Formula; Space group; Method; r²SCAN bandgap before the G₀W₀ correction [eV]
Ba7SrTi8O24; I4mm; derived from DFT (r2SCAN); 2.28